compound, symmetry, system, functional, remark, result
"SiI4 on mono-Cl-terminated Si(100)-(2×1), both dimer atoms carrying one Cl each", -, 0.85 intact molecules per nm², ωB97M-V//r²SCAN+rVV10, not checked against measurements, adsorption energy (negative if bound) -0.50 eV
"Zr-doped ZnO (P63mc, 1.39% of Zn sites substituted, 5.9×10²⁰ cm⁻³)", -, "periodic dopants in the neutral charge state, lattice vectors of the r2SCAN-relaxed undoped host, spin-orbit effects omitted", TASK on r²SCAN geometries, not checked against measurements, energy shift upon doping of the lowest component of the split valence band maximum -0.303 eV; weight of the lowest split VBM level in the spectral function 17 %; dopant-induced energy shift of the second-lowest-lying state split from the valence-band edge 0.063 eV; spectral weight carried by the second-lowest component of the split valence band maximum 75 %
wurtzite AlN doped with 16.7% Y on the cation sites, -, "(0001) film, equibiaxial strain 0%, one SQS realization, cell contents Al40Y8N48", r2SCAN, not checked against measurements, "ε⊥^S (static, E ⊥ c) 9.17; low-frequency dielectric constant for E ∥ c, clamped cell 11.40"
amorphous Al2O3 with 7.2 OH per nm², -, "Cl atom (bonded to Al; accepting 2 H bonds from O) of intact adsorbed AlMe2Cl, coverage 0.90 per nm²", PBEsol ΔSCF on r²SCAN+rVV10 geometries, "not checked against measurements; one small patch, and a learned potential made the glass; the surface is metastable, as it has a lower form; a bond of the surface opens", core-level Cl 2p3/2 binding-energy shift (relative to Cl bonded to Al in gaseous AlMe2Cl) -1.42 eV
gas-phase insertion pathway from PtCl2(CO)2 + SiCl2 to Pt(SiCl3)Cl(CO)2, -, -, ωB97X-D3(BJ), -, Pt–Cl distance in the product (broken bond) 3.59 Å; MBO of the broken Pt–Cl bond in the product 0.03; Pt-Si distance in the product (new bond) 2.31 Å; Mayer bond order (MBO) of the newly formed Pt–Si bond in the product 0.91; Si-Cl distance in the product (new bond) 2.05 Å; Mayer bond order (MBO) of the newly formed Si–Cl bond in the product 1.18
gaseous TiEt, -, name: ethyltitanium, binary-encounter-Bethe (BEB) theory on Hartree-Fock orbitals with an ωB97M-V threshold, not checked against measurements; Hartree-Fock's electronic state may differ from DFT's, Maxwellian electron-impact ionization rate coefficient at Te = 2 eV 1.7e-15 m³/s; Maxwellian electron-impact ionization rate coefficient at Te = 3 eV 7.1e-15 m³/s; Maxwellian electron-impact ionization rate coefficient at Te = 5 eV 2.8e-14 m³/s; Maxwellian electron-impact ionization rate coefficient at Te = 10 eV 1e-13 m³/s
CuAu-ordered GaAlAs2, P-4m2, "W-on-Ga substitution, chemically ordered alloy", r²SCAN with HSE06 band edges, -, most positive stable charge state 1 e; lowest stable defect charge state -1 e
clean W(110), -, "H2O adsorbed on a full inhibitor layer of hexamethyldisilazane (bound by SiMe3(NHSiMe3) → Si2C6H18N* + ½ H2; 2.0 per nm²), supercell area of 1.48 nm²", r²SCAN+rVV10, includes a rearrangement of the surface; some of the layer's molecules broke further as it was packed, "shortest O–W distance between the molecule and the surface (O in the molecule, W in the surface) 2.24 Å; shortest H–N distance between the molecule and the surface (H in the molecule, N in the surface) 1.77 Å; percentage elongation of the most stretched O-H bond of the adsorbate 5 %; Bader net charge of the adsorbate -0.04 e"